Computed values

compound & space group & system & theory & remark & result \\
\hline
Nb5CN4(110) surface & #87 & 9.9 Å thin film & DFT (PBE) & - & electronic density of states near the Fermi level (within about 0.2 eV) 0.435 states/eV per atom \\
Zn5S4Te & #119 & - & Stillinger-Weber (force field) & - & lowest zone-center optical phonon frequency (negative if imaginary) 52.02 cm⁻¹ \\
RuCoSi2 & - & (001) film, about 9 Å thick, with Pd for the outermost Ru & DFT (PBEsol) & - & electron work function 4.6 eV \\
Si2Ge3C7 & #8 & - & r2SCAN meta-GGA & - & average distance between Si and its 3 nearest neighbours 2.168 Å; average distance between Ge and its 3 nearest neighbours 2.022 Å \\
BaSrTiSnO6(100) surface & #82 & 5.7 Å thin film & rigid-ion Morse (force field) & doubtful & E_surf 1.5 J m⁻² \\
AgCu2Sn & #11 & - & revPBE & - & ΔHf 0.1 eV per atom \\
HfZrGe2O8 & #82 & neutral germanium vacancy (site 2 of 2), 24-atom cell, μi = μi(pure element) & PET-OMat-S (machine-learned potential) & - & defect formation energy 10.5 eV \\
Co2Cu(001) surface & #10 & 12.1 Å thin film & rev-vdW-DF2 & - & electronic density of states near the Fermi level (within about 0.2 eV) 1.109 states/eV per atom; electron spin polarization in an energy window around EF -70.51 %; maximum atom-resolved spin moment 1.685 μB \\
Ba3SnO5 & #140 & - & PBE0 & - & calculated bandgap energy 3.6 eV \\
MnCoB4 & Pmm2 & Ga substituting for Co, 1 in 4 & r2SCAN meta-GGA & doubtful: it includes the strain energy of another functional's geometry & ΔE_sub 3.1 eV \\
SnSi2N4 & #11 & - & PET-OMAD-S (machine-learned potential) & - & ΔHf -0.7 eV per atom \\
PbFCl & #59 & neutral fluorine self-interstitial, 24-atom simulation cell, -2% equibiaxial strain parallel to (100) & DFT (PBEsol) & - & maximum change in position of a host atom 0.300 Å \\